{"formula": "rhombohedral As", "case": "+2.4% (0001) biaxial strain", "xc": "LDA", "frequency of the lowest Γ-point optical mode (negative values denote imaginary frequencies) [cm-1]": 137.6}
{"formula": "HgF", "sg": "I4/mmm", "case": "at 1 GPa", "xc": "vdW-DF-cx", "frequency of the lowest Γ-point optical mode (negative values denote imaginary frequencies) [cm-1]": 33.21}
{"formula": "W2CoNiSi2", "sg": "#166", "xc": "GGA-PBEsol", "frequency of the lowest Γ-point optical mode (negative values denote imaginary frequencies) [cm-1]": 135.6}
{"formula": "C14H10Ga2Cl4O4", "sg": "#2", "xc": "rVV10", "frequency of the lowest Γ-point optical mode (negative values denote imaginary frequencies) [cm-1]": 48.74}
{"formula": "MgCu3S2Se2", "sg": "R3m", "xc": "MACE-MPA-0 (machine-learned potential)", "frequency of the lowest Γ-point optical mode (negative values denote imaginary frequencies) [cm-1]": 37.95}
{"formula": "LaRhPdSbAs", "sg": "#129", "xc": "PET-OMat-S (machine-learned potential)", "frequency of the lowest Γ-point optical mode (negative values denote imaginary frequencies) [cm-1]": 39.85}
{"formula": "SrGe2Te3", "sg": "P-3m1", "xc": "rVV10+SOC", "frequency of the lowest Γ-point optical mode (negative values denote imaginary frequencies) [cm-1]": -52.45}
{"formula": "Co2WAl3", "sg": "#115", "xc": "MACE-MPA-0 (machine-learned potential)", "frequency of the lowest Γ-point optical mode (negative values denote imaginary frequencies) [cm-1]": 139.4}
{"formula": "YAuZn2Ge", "sg": "#107", "xc": "HSE", "frequency of the lowest Γ-point optical mode (negative values denote imaginary frequencies) [cm-1]": 75.03}
{"formula": "PbN3Br", "sg": "#11", "xc": "GGA-PBEsol", "frequency of the lowest Γ-point optical mode (negative values denote imaginary frequencies) [cm-1]": 28.14, "⟨ε∞⟩": 5.963, "onset of the high-absorption region (α ≥ 10/μm) [eV]": 2.924, "reflectance at 589 nm [%]": 24.05, "refractive index at a wavelength of 589 nm": 2.925, "imaginary refractive index (589 nm)": 0.000}
{"formula": "B3AlSb4", "sg": "#38", "xc": "GGA-PBEsol", "frequency of the lowest Γ-point optical mode (negative values denote imaginary frequencies) [cm-1]": 33.44}
{"formula": "Rb2SrCdBi2", "sg": "#115", "xc": "PET-OMAD-S (machine-learned potential)", "frequency of the lowest Γ-point optical mode (negative values denote imaginary frequencies) [cm-1]": 42.89}